With ωB97X-D3(BJ), we obtain for gaseous Zn(NMe2)⁻ (singlet, anion of: (dimethylamido)zinc) a Zn-N distance of 2.026 Å.